Simulation summary

DFT-r2SCAN gives intermetallic Nb2Cr3Al in R-3m, no. 166 a theoretical band gap of 0.0 eV.